First-principles data

hcp Ru(10-10) surface covered by a thin Al2O3 layer quenched from the melt, layer areal density 49 atoms nm⁻², mean over 2 realizations, cleaved with the outermost plane 0.78 Å above the second, in-plane cell area 92 Å²
functional: r2SCAN
remark: a learned potential made the layer
d(Ru–Al), mean over bonds between added atoms and substrate: 2.85 angstrom
d(Ru–O), mean over bonds between added atoms and substrate: 2.18 angstrom